Simulation summary

Crystal, Space group, Case, Theory, Remark, Result, experimental value
NiCu2Al, "Cmmm, #65", (010)-plane biaxial strain: +1.5%, EAM (force field), doubtful: it relaxed to a cell whose proportions differ from the given one's by over 8%, atomic volume 12.9 A^3/atom, -
InAlP2, "R3m, #160", -, GFN1-xTB (tight binding), -, atomic volume 23.9 A^3/atom, -
In2CdSnO4, "P4mm, #99", -, HSE06, "doubtful: the step to a band edge, which was taken from another method's bands, may not hold here", calculated minimum direct band gap 0.785 eV, -
Fe4STe3, "Amm2, #38", -, PET-OMat-S (machine-learned potential), doubtful: it includes the strain energy of another functional's geometry, relative energy E_rel (reference: Pmm2 structure) -0.70 meV atom⁻¹, -
lithium thiogallate, "P3m1, #156", -, SevenNet-l3i5 (machine-learned potential), -, bulk elastic modulus 20 GPa, -
SiC, P3m1, at 1 GPa, LDA, -, DOS within ~0.2 eV of E_F 0.197 states/eV per atom, -
rock-salt HfN, Fm-3m, -, SevenNet-l3i5 (machine-learned potential), -, bulk elastic modulus 259 GPa, bulk modulus = 306 GPa (rock salt)
In3AlSb4, "Cm, #8", "+3% biaxial strain parallel to (010), zero out-of-plane strain", r2SCAN, -, energy difference ΔE with respect to the unstrained lattice 19.50 meV atom⁻¹; mean in-plane stress (negative in compression) 2.848 GPa, -
WMo3O12, Pm, -1% biaxial strain in the (001) plane, rev-vdW-DF2, -, hole effective mass m_h* harmonically averaged over directions 1.756 m_0; energy difference ΔE with respect to the unstrained lattice 2.257 meV atom⁻¹; mean in-plane stress (negative in compression) -2.786 GPa, -
ZnSnNAs, "R3m, #160", -, PBEsol, -, ρ_calc 6.049 g/cm³; mean nearest-neighbour distance 2.161 Å; cell parameter a 3.726 Å; unit cell dimension c 18.70 Å; average first-shell bond length around the Zn site 2.017 Å, -
In5P4As, R3m, -, HSE06, -, calculated minimum direct band gap 1.054 eV, -
GeSi2O6, "C222, #21", at 6 GPa, r2SCAN, -, conduction-band effective mass 0.55 m_0, -